Simulation summary

Within ωB97M-V/C-PCM//B3LYP-D4, Si-O bond breaking by acid hydrolysis (H3O⁺, aqueous) in the Si(OSiH3)(OH)2-OSiH3 cluster model of SiO2 (6 further explicit waters, etchant at 1 mol/L, associative path) (remark: this method missed its lab check; probably too high, as the hydronium must stay beside the bond) is found to have a complexation free energy at 25 °C (reactant complex minus separated reactants) of 24.1 kJ mol⁻¹, a Gibbs free energy of the first intermediate (adduct) relative to the separated reactants at 25 °C of 84.9 kJ mol⁻¹, a relative Gibbs energy of TS2 (hydrogen transfer, 25 °C, separated reactants as zero) of 88.7 kJ mol⁻¹, a free energy of intermediate 2 (an adduct) with respect to the isolated reactants at 25 °C of 81.6 kJ mol⁻¹ and a product-complex free energy at 25 °C, referenced to the free reactants of 46.6 kJ mol⁻¹.
The reaction O-SnMe(NMe2)2* + NH3 → O-SnMe(NH2)(NMe2)* + HNMe2 (co-reactant's ligand exchange; following O-H* + SnMe(NMe2)3 → O-SnMe(NMe2)2* + HNMe2; the grafted Sn is bonded to one O of the surface) on α-cristobalite SiO2(101) with 4.9 single silanols per nm² (1.63 nm² cell) was studied in HSE06-D3(BJ)//r2SCAN+rVV10 (remark: r2SCAN+rVV10 missed its lab check on barriers; a barrierless path may exist), where its barrier height ΔE‡ referenced to the adsorbed reactant state equals 0.50 eV, its TS energy relative to isolated reactants equals -0.15 eV, its ΔE‡_rev (adsorbed products → TS) equals 0.69 eV and its overall energy barrier including desorption (largest rise from any state to a subsequent one) equals 0.83 eV.
The Pt_Al defect in Mo3Al (Pm-3n) was studied in r²SCAN (remark: not checked against measurements), where its heat of solution of platinum (references: bulk Pt and bulk Al) equals 0.71 eV.
Within PBEsol ΔSCF on r2SCAN+rVV10 geometries, an In atom (in C2H6In; bonded to 2 C, and to Br of the surface) of reacted InMe3 (split into C2H6BrIn (with Br from the slab, with no bond to the surface) and CH3 (on Si)) on Si(100)-(2×1), with one Br on each dimer atom (coverage 0.85 per nm²) (remark: not checked against measurements; other products may be lower) is found to have an indium 3d5/2 core-electron binding energy relative to that of In bonded to 3 C in an isolated In(CH₃)₃ molecule of -0.72 eV.
Within ωB97M-V/SMD//B3LYP-D4 with no outer waters, [Cr(C2HO4)(H2O)4]²⁺(aq) (octahedral, quartet, ligand bound by 2 carboxyl O, protonated at carboxyl O; ligand, in any protonation state: oxalate) is found to have an IAO partial charge of Cr of 1.59 e, an intrinsic atomic orbital charge on the oxalate ligand of -0.45 e, an average net charge per water ligand from IAO population analysis of 0.21 e, an intrinsic atomic orbital (IAO) charge of the most positive hydrogen of 0.462 e and an integrated spin density on Cr of 2.93.
Within HSE06, an O vacancy with added H near the interface of amorphous HfO2 on amorphous InGaZnO4 (2.0 Å into the amorphous InGaZnO4 from interface 2) (remark: one site in one model; a nearby site is lower; a lower state of another sort isn't counted; a lower structure may be missing; the passivant doesn't stay bonded at the defect; includes a wider rearrangement of the stack; its depth differs with its charge; not checked against measurements) is found to have a binding energy versus interstitial H 5.8 Å into amorphous InGaZnO4, positive if bound, p-type limit with EF at the a-InGaZnO4 VBM of -0.34 eV, an Eb (positive if bound) vs. interstitial H 5.8 Å into amorphous InGaZnO4, EF at mid-gap of amorphous InGaZnO4 of -0.34 eV and a H dissociation energy to interstitial H 5.8 Å into a-InGaZnO4, EF at the CBM of a-InGaZnO4 of -0.34 eV.
Brittle cleavage along a (111) sheet of Sb solutes occupying Si lattice sites in cobalt disilicide (Fm-3m) (fluorite-type structure, 2.05 Sb per nm² or 1 per 4 primitive cells of the plane, neutral cell, cut between atomic planes 1.53 Å apart, with Si outermost on both sides, with Sb on the relaxed surface after cleaving) was studied in r²SCAN, where its electron work function (of the face with Sb) equals 4.8 eV.
Ti at the Cu(111)/Ta-terminated rock-salt TaN(111) coincidence interface (one solute atom per 0.72 nm², matched at 13:9 surface cells, rotated by 13.9°, TaN strained by -2.3% and -2.3%) was studied in PBEsol (remark: the same calculation in r2SCAN missed its lab check; an idealized interface, with no sites tried inside the TaN; the partner has distorted; the conductor would break within itself first), where its Rice-Wang strengthening energy per solute atom (positive = strengthening, negative = embrittling), solute remaining on the TaN surface equals 0.46 eV.
Li on Mg's site in MgO (Fm-3m) (charge -1, atom: O with 5 Mg at 2.04 to 2.07 Å and 1 Li at 2.16 Å, 2.2 Å from the defect) was studied in r²SCAN, where its net Bader charge on O in the ground state equals -1.66 e and its change in O Bader charge relative to the perfect crystal equals 0.01 e.
Within r2SCAN-D4//ωB97X-D3(BJ), the gas-phase ion-pair formation e⁻ + PH(NEt2)2 → P(NEt2)2⁺ + H⁻ + e⁻ (remark: not checked against measurements) is found to have a thermodynamic threshold energy at 0 K of 7.64 eV.
A surface Al atom (bonded to F and 3 N; 1.8 Å below the adsorbate-free surface's top heavy atom; Al-F 1.66 Å, Al-N 1.88 to 1.91 Å) beside intact adsorbed Hf(NMe2)4 on AlN(0001) surface with three F atoms per four surface Al atoms (coverage 1.00 per nm²) was studied in r2SCAN on r2SCAN+rVV10 geometries (remark: the slab has an unscreened polarization field; partly dissociated, with a bond stretched by over 18%; a bond of the surface opens), where its net Bader charge of the aluminum atom in the ground state equals 2.43 e and its net Bader charge of the core-ionized aluminum atom, core-hole charge included equals 2.79 e.
The Re_i defect in molybdenum disilicide (I4/mmm) was studied in r²SCAN (remark: not checked against measurements; may not be converged with the cell's size; it pushes an atom of Mo off its site), where its heat of solution of Re from bulk rhenium equals 7.54 eV.
Within ωB97M-V//r2SCAN+rVV10, iPrOH adsorbed on amorphous HfO2 with 6.7 F per nm² (coverage 0.84 per nm², intact) (remark: not checked against measurements; one small patch, and a learned potential made the glass; the surface is metastable, as it has a lower form; a bond of the surface opens) is found to have an E_ads (negative for stable adsorption) of -1.61 eV.
the surface reaction N2O_ads → NO_ads + N_ads on Ir(111) with 2.9 × 10¹⁴ cm⁻² of preadsorbed PF3 (1.03 nm² cell) was studied in harmonic transition-state theory on rev-vdW-DF2 (remark: this method missed its lab check on clean surfaces' barriers; the barrier may be too high, as the path starts above the reactants' lowest state; the saddle has no imaginary mode on a rigid slab; an earlier saddle may be higher), where its log10 of the rate constant of the forward reaction in s⁻¹ at 200 °C equals 8.0, its log10 of the rate constant of the forward reaction in s⁻¹ at 300 °C equals 8.9, its log10 of the rate constant of the forward reaction in s⁻¹ at 400 °C equals 9.5, its log10 of the reverse rate coefficient in s⁻¹ per surface site at 300 °C, for unit coverages of the reacting species equals -1.2 and its common logarithm of the reaction probability per surface collision from the gas phase at 300 °C, layer blocking not included equals -2.0.
Within PBEsol on HSE06 geometries, a W_Hf-Sr_Hf pair in HZO (Pc) (polar orthorhombic phase, Hf and Zr in alternate (001) planes, charge -2, spin 1, about C1 symmetry, nucleus: Zr with 7 O at 2.04 to 2.25 Å, 3.43 Å from the atom with the most spin) (remark: hardly checked against measurements for such a metal; the isotropic part lacks core polarization) is found to have a ⁹¹Zr dipolar hyperfine term T (A∥ = a_iso + 2T) of 0.27 MHz.
An O_i-H_i pair in bixbyite indium sesquioxide (net spin 1 μB at charge +2 and 0 μB at charge +1, in a metastable form at charge +2) was studied in HISS + one-dimensional multiphonon theory with HSE06 coupling (remark: the pair isn't bound at some charges; other routes probably dominate; such values missed their lab check badly, and real capture can be far faster), where its direct nonradiative multiphonon electron capture cross section at T = 300 K, initial charge state +2 equals 8.6e-19 cm².
an O dangling bond (backed by one Si) with added CH3 near the interface of SiO2 on the polar faces of 4H-SiC (3.3 Å into the amorphous SiO2 from interface 1, the Si face, (0001), of 4H-SiC against SiO2) was studied in TASK (remark: one site in one model; shallow levels aren't counted; a lower structure may be missing), where its favoured charge state with the Fermi energy at the 4H-SiC VBM equals 2 e and its stable charge state for EF at the 4H-SiC conduction band minimum equals 0.00 e.
The reaction O-H* + O-Al(OiPr)2* → (O)2Al(OiPr)* + iPrOH (later ligand exchange; following O-H* + Al(OiPr)3 → O-Al(OiPr)2* + iPrOH; the grafted Al is bonded to one O and two OH of the surface) on hydroxylated α-Al2O3(0001) slab carrying 15.3 bridging OH groups per square nanometre (1.37 nm² cell) was studied in transition-state theory on RPBE//r2SCAN+rVV10 (remark: r2SCAN+rVV10 missed its lab check on barriers), where its decimal log of the per-second rate constant for surmounting the reaction barrier at 100 °C equals 9.6, its decimal log of the per-second rate constant for surmounting the reaction barrier at 200 °C equals 10.3, its decimal log of the per-second rate constant for surmounting the reaction barrier at 300 °C equals 10.7 and its decimal log of the per-second rate constant for surmounting the reaction barrier at 400 °C equals 11.0.
Within LAK ΔSCF on r2SCAN geometries, a hydroxyl's O at an O vacancy holding two H (charge +2) in amorphous oxide of In and Ga in the atomic ratio 1:2 (remark: a learned potential made the glass; some sites aren't minima in HSE06; some sites include a lasting rearrangement of the glass) is found to have a 1-sigma scatter of the oxygen 1s core-electron binding energy shift (ΔCEBE) across 8 sites of 0.42 eV.
a regular Si atom (as a self-trapping site) near the interface of HfO2/SiO2 on Si(001) (model 2) (1.9 Å into the amorphous SiO2 from interface 1, the upper (001) face of Si against SiO2, at a site bonded to 4 O) was studied in TASK (remark: one site in one model; shallow levels aren't counted), where its charge state of lowest formation energy over the whole Si band gap equals 0.00 e.
Within HSE06 on r2SCAN geometries, an O atom (bonded to 2 In and 1 Zn at 1.90 to 2.04 Å) in amorphous In-Ga-Zn oxide (In:Ga:Zn = 2:1:2) (defect-free, quenched sample 6) (remark: such values missed their lab check; a learned potential made the glass) is found to have a C_Q(¹⁷O) of 4.54 MHz.
the reaction ScCp3(g) + SiH4(g) → ScSi(s) + 3 CpH(g) + 1/2 H2(g) was studied in optB88-vdW//rev-vdW-DF2 (remark: this method missed its lab check, putting depositions too far uphill), where its ΔE_elec of reaction equals 1.59 eV, its Gibbs free energy change at 200 °C for gaseous reactants and products each at 1 bar equals 0.52 eV, its Gibbs free energy change at 300 °C for gaseous reactants and products each at 1 bar equals 0.28 eV and its Gibbs free energy change at 400 °C for gaseous reactants and products each at 1 bar equals 0.05 eV.
Within HSE06, Ge on Zr's site next to interstitial O in monoclinic ZrO2 (P21/c) (charge +1, spin 1/2, about C1 symmetry, nucleus: O with 1 O at 1.32 Å and 2 Zr at 2.21 to 2.84 Å, part of the defect and with the most spin) is found to have an isotropic hyperfine parameter a for ¹⁷O of -39.0 MHz, an electron–nuclear dipolar coupling constant T for ¹⁷O (A∥ = A_iso + 2T) of -82.4 MHz, a net spin within the atom's Voronoi cell of 0.463 electrons, an integrated s spin density inside the atomic PAW sphere of 0.008 electrons and an integrated p spin density inside the atomic PAW sphere of 0.388 electrons.
An O atom (neighbours In at 2.04 Å (which has 5 O), In at 2.07 Å (5 O), In at 2.28 Å (7 O); 3.88 Å from the defect) at an O vacancy with one H 2.9 Å away (charge -1; as H on metal; the missing O was bonded to 1 In, 1 Ga and 2 Zn; the metals nearest to the vacant site are Ga at 1.7 Å, In at 1.9 Å, Zn at 2.2 Å, Zn at 2.3 Å and In at 3.6 Å) in amorphous In-Ga-Zn oxide (In:Ga:Zn = 3:2:1) was studied in HSE06 on r2SCAN geometries (remark: such values missed their lab check; a learned potential made the glass; it may ionize in a larger cell; metals trap two of the electrons, and in HSE06 such forms are almost never as stable as charge +1), where its C_Q(¹⁷O) equals 6.08 MHz and its electric field gradient asymmetry parameter equals 0.45.